1. initially bare amorphous HfO₂ surface with O replaced by 2 Cl (7.5 per nm²), recoil ejection of HfCl4 from the surface, kick along the outward normal to the group HfCl4 as a whole with ligands that it shared with its neighbours, which has 2 Hf-Cl and 1 Cl-Hf bonds to the surface and whose Hf lies 1.39 Å below the highest atom, 1.19 nm² cell at 0 K, one trajectory after a recoil of 5.693 eV: r2SCAN molecular dynamics (remark: a learned potential made the glass) potential energy change at 602.02 fs 2.53 eV, potential energy change at 671.02 fs 3.08 eV
2. reconstructed F-terminated a-SiO₂ surface, one impact of a neutral 35 eV Ar atom, incident along the normal, aimed at a point 0.1 Å from the highest atom, which is F, on a line that passes 0.10 Å from F 0.8 Å above the top and 1.02 Å from Si 0.4 Å below the top, slab at 0 K, depths below the host's highest atom, negative above it: r2SCAN molecular dynamics (remark: the total energy wasn't well conserved; one trajectory, not a mean; a learned potential made the glass) potential energy change at 55.7 fs 11.84 eV, potential energy change at 81.7 fs 12.33 eV, potential energy change at 230.4 fs 13.83 eV, potential energy change at 402.4 fs 11.35 eV, potential energy change at 588.4 fs 8.35 eV, potential energy change at 831.4 fs 6.67 eV
3. Si(100)-(2×1) surface with all dimers doubly occupied by Br (one per dimer atom), one impact of a neutral 5 eV F atom, incident along the normal, on a line that passes 0.93 Å from Br 2.1 Å above the top and 0.70 Å from Si at the top, slab at 0 K, depths below the host's highest atom, negative above it: r2SCAN molecular dynamics (remark: one trajectory, not a mean) potential energy change at 181.6 fs 2.32 eV, potential energy change at 517.6 fs 1.48 eV